Task: estimate the HSE06 (partly with r²SCAN force constants) + T-matrix and Boltzmann transport result for a H interstitial (Hᵢ) in cubic InAs (F-43m, cubic) (charge +1, no free-carrier scattering, 1e20 defects/cm³, 300 K, relaxation-time approximation) (remark: the same calculation in r2SCAN missed its lab check on dopants that give free carriers; the defect's scattering is probably a little low; rough, as an atom is too loosely held to be harmonic).
Answer: phonon frequency (below which 50% of the heat is carried) 0.94 THz and phonon mean free path (below which 50% of the heat is carried) 220 nm

Task: estimate the PBEsol (partly with r²SCAN force constants) + T-matrix and Boltzmann transport result for Mg substituting for Ge (Mg_Ge) in zinc blende Ge₀.₅Si₀.₅ (ordered model, charge -2, no free-carrier scattering, 1e20 defects/cm³, 300 K, relaxation-time approximation) (remark: the same calculation in r2SCAN missed its lab check on dopants that give free carriers; the change in the bonds probably reaches beyond the atoms calculated; the real, disordered material conducts heat much less well).
Answer: phonon frequency (below which 50% of the heat is carried) 1.3 THz and phonon mean free path (below which 50% of the heat is carried) 840 nm

Q: What does PBEsol (partly with r²SCAN force constants) + T-matrix and Boltzmann transport give for a Cl interstitial (Clᵢ) in C (Fd-3m, cubic) (charge -1, no free-carrier scattering, 1e20 defects/cm³, 300 K, relaxation-time approximation) (remark: the same calculation in r2SCAN missed its lab check on dopants that give free carriers; from a small supercell, whose images affect the defect strongly)?
A: The phonon frequency (below which 50% of the heat is carried) is 4.7 THz and the phonon mean free path (below which 50% of the heat is carried) is 2100 nm.

Q: What does PBEsol (partly with r²SCAN force constants) + T-matrix and Boltzmann transport give for Na substituting for In (Na_In) in bixbyite In₂O₃ (Ia-3, cubic) (C2-symmetric In site, neutral, 1e20 defects/cm³, 300 K, relaxation-time approximation) (remark: the same calculation in r2SCAN missed its lab check)?
A: The phonon frequency (below which 50% of the heat is carried) is 1.2 THz and the phonon mean free path (below which 50% of the heat is carried) is 150 nm.

Q: What does HSE06 (partly with r²SCAN force constants) + T-matrix and Boltzmann transport give for S substituting for O (S_O) in ZnInGaO₄ (zinc indium gallium oxide) (R3m, rhombohedral) (ordered model, (1 Ga + 3 Zn)-coordinated O site, neutral, 1e20 defects/cm³, 300 K, relaxation-time approximation) (remark: the same calculation in r2SCAN missed its lab check; the real, disordered material conducts heat much less well)?
A: The phonon frequency (below which 50% of the heat is carried) is 1.6 THz and the phonon mean free path (below which 50% of the heat is carried) is 240 nm.

Q: What does HSE06 (partly with r²SCAN force constants) + T-matrix and Boltzmann transport give for V on C's site in 4H-SiC (P63mc) (4H polytype, quasi-cubic (k) C site, neutral, 3 unpaired electrons, V relaxed off the site, like an interstitial beside a vacancy, 1e20 defects/cm³, 300 K, relaxation-time approximation) (remark: the same calculation in r2SCAN missed its lab check; leaves out scattering by the defect's spin or reorientation; from a small supercell, whose images affect the defect strongly)?
A: The phonon frequency (below which 50% of the heat is carried) is 2.4 THz and the phonon mean free path (below which 50% of the heat is carried) is 1900 nm.

Task: estimate the PBEsol (partly with r²SCAN force constants) + T-matrix and Boltzmann transport result for Si substituting for B (Si_B) in BN (F-43m, cubic) (charge +1, no free-carrier scattering, 1e20 defects/cm³, 300 K, relaxation-time approximation) (remark: the same calculation in r2SCAN missed its lab check on dopants that give free carriers; the defect's scattering is probably a little low).
Answer: phonon frequency (below which 50% of the heat is carried) 7.5 THz and phonon mean free path (below which 50% of the heat is carried) 410 nm

Q: What does r²SCAN + T-matrix and Boltzmann transport give for interstitial F in β-Ga2O3 (C2/m) (charge -1, no free-carrier scattering, 1e20 defects/cm³, 300 K, relaxation-time approximation) (remark: this method missed its lab check on dopants that give free carriers; the defect's scattering is probably a little low)?
A: The phonon frequency (below which 50% of the heat is carried) is 2.1 THz and the phonon mean free path (below which 50% of the heat is carried) is 89 nm.

Task: estimate the r²SCAN + T-matrix and Boltzmann transport result for Ni substituting for Al (Ni_Al) in wurtzite AlN (neutral, 3 unpaired electrons, 1e20 defects/cm³, 300 K, relaxation-time approximation) (remark: this method missed its lab check; leaves out scattering by the defect's spin or reorientation).
Answer: phonon frequency (below which 50% of the heat is carried) 3.4 THz and phonon mean free path (below which 50% of the heat is carried) 540 nm

Q: What does HSE06 (partly with r²SCAN force constants) + T-matrix and Boltzmann transport give for interstitial H in α-Al2O3 (R-3c) (charge -1, no free-carrier scattering, 1e20 defects/cm³, 300 K, relaxation-time approximation) (remark: the same calculation in r2SCAN missed its lab check on dopants that give free carriers; the defect's scattering is probably a little low)?
A: The phonon frequency (below which 50% of the heat is carried) is 4.4 THz and the phonon mean free path (below which 50% of the heat is carried) is 61 nm.

Task: estimate the HSE06 (partly with r²SCAN force constants) + Boltzmann transport (3- and 4-phonon and isotope scattering) result for zinc blende AlP (300 K, relaxation-time approximation).
Answer: phonon frequency (below which 10% of the heat is carried) 0.91 THz, phonon frequency (below which 50% of the heat is carried) 3.3 THz and phonon frequency (below which 90% of the heat is carried) 6.0 THz

Q: What does PBEsol (partly with r²SCAN force constants) + T-matrix and Boltzmann transport give for Mo substituting for Al (Mo_Al) in zinc blende AlAs (F-43m, cubic) (charge +1, 2 unpaired electrons, no free-carrier scattering, 1e20 defects/cm³, 300 K, relaxation-time approximation) (remark: the same calculation in r2SCAN missed its lab check on dopants that give free carriers; the defect's scattering is probably a little low; leaves out scattering by the defect's spin or reorientation)?
A: The phonon frequency (below which 50% of the heat is carried) is 1.5 THz and the phonon mean free path (below which 50% of the heat is carried) is 310 nm.